According to HSE06, Dy1 Ir1 Si3 (#107) (+1% uniaxial strain parallel to [100]) has a density of states within about 0.2 eV of the Fermi level of 0.214 states/eV per atom, a spin polarisation near the Fermi level of -1.56 % and a largest spin moment on one atom of 5.024 μB. Experiment gives unstrained Dy1 Ir1 Si3 (I4mm) an ordered moment of 8.7 μB (for Dy, average moment, incommensurate modulated structure, 161Dy Mossbauer).

At the r2SCAN level, Cu2 P2 Pb1 Sr1 (#164) (at the lattice parameters of SrPbCu₂As₂) shows a density of states within about 0.2 eV of the Fermi level of 0.161 states/eV per atom.

According to N12, Au1 K1 Na2 S2 (#58) has a computed smallest direct gap of 2.413 eV.

At the PBEsol level, In4 P4 S1 Zn1 (#160) shows a volume of 24.3 Å³/atom.

At the r2SCAN-L level, Pb1 S1 Se1 Zn1 (#186) shows a mean electron effective mass of 0.33 m_e.

At the WC level, ordered Hg₀.₂₅Mg₀.₇₅Te (#38) shows a computed band gap of 0.84 eV.

According to LDA, Cs1 F3 O3 Rb2 W1 (#146) has a formation energy of -2.80 eV/atom.

At the PET-OMat-S (machine-learned potential) level, In5P2As2Sb (I-4m2) (remark: without LO-TO splitting) shows a highest zone-center phonon frequency of 286 cm-1.

At the PBEsol level, Li5 Zn4 (#164) shows a formation energy of -0.17 eV/atom.

According to LDA, TiNbMoCu5 (P4/mmm) (remark: doubtful: it includes the strain energy of another functional's geometry) has a formation energy of 0.06 eV/atom.

At the r2SCAN level, Mo5 Ti1 (#65) (at the lattice parameters of VMo₅) shows a density of states within about 0.2 eV of the Fermi level of 0.434 states/eV per atom.

At the HSE06 level, Ga2 Na2 O2 S1 Se1 (#6) (+2% biaxial strain in (001), no Poisson relaxation) shows a computed band gap of 3.46 eV.